DFT results

zinc-blende InP [F-43m], N on P's site next to a vacancy of P, charge 0, spin 1/2, about C1 symmetry, nucleus: In with 1 N at 2.23 Å and 3 P at 2.58 to 2.59 Å, 3.72 Å from the atom with the most spin / HSE06 (remark: this charge is never the stable one; the isotropic part lacks core polarization) / ¹¹⁵In HFC tensor principal value closest to zero: 169 MHz / A(¹¹⁵In) principal value (second largest in magnitude): 171 MHz / principal ¹¹⁵In hyperfine coupling constant of largest magnitude: 196 MHz
IGZO [P2/m], Re_Ga center, Ga and Zn ordered in rows, charge +1, spin 3/2, about C1 symmetry, nucleus: In with 6 O at 2.14 to 2.24 Å, 3.64 Å from the atom with the most spin / HSE06 (remark: the isotropic part lacks core polarization) / ¹¹⁵In HFC tensor principal value closest to zero: 31.1 MHz / A(¹¹⁵In) principal value (second largest in magnitude): 31.3 MHz / principal ¹¹⁵In hyperfine coupling constant of largest magnitude: 35.6 MHz